Computed values

CrCo2Ge [P4/mmm]; PBEsol+DMFT; maximum long-time d-shell magnetic moment in the paramagnetic phase 2.938 μB; largest instantaneous d-shell magnetic moment 3.313 μB
Fe5PtPdNi [Imma]; PBEsol+DMFT; maximum long-time d-shell magnetic moment in the paramagnetic phase 2.244 μB; largest instantaneous d-shell magnetic moment 2.608 μB
HfMn2Ni9 [P4/mmm]; PBEsol+DMFT; maximum long-time d-shell magnetic moment in the paramagnetic phase 3.518 μB; largest instantaneous d-shell magnetic moment 3.683 μB
Ni8AgAu [P2/m]; PBEsol+DMFT; maximum long-time d-shell magnetic moment in the paramagnetic phase 0.411 μB; largest instantaneous d-shell magnetic moment 1.044 μB; quasiparticle mass enhancement 2.683
Fe6Pt3PdNi2 [P4/mmm]; PBEsol+DMFT; maximum long-time d-shell magnetic moment in the paramagnetic phase 2.575 μB; largest instantaneous d-shell magnetic moment 2.797 μB
WMo3S2Se6 [P3m1]; PBEsol+DMFT; maximum long-time d-shell magnetic moment in the paramagnetic phase 0.069 μB; largest instantaneous d-shell magnetic moment 1.753 μB
bismuth nickelate [R3m], with the lattice vectors of BiFeO3; PBEsol+DMFT; maximum long-time d-shell magnetic moment in the paramagnetic phase 0.742 μB; largest instantaneous d-shell magnetic moment 1.450 μB; quasiparticle mass enhancement 3.101
Pt2Nb2MoWS12 [C2]; PBEsol+DMFT; maximum long-time d-shell magnetic moment in the paramagnetic phase 0.313 μB; largest instantaneous d-shell magnetic moment 1.770 μB; quasiparticle mass enhancement 1.078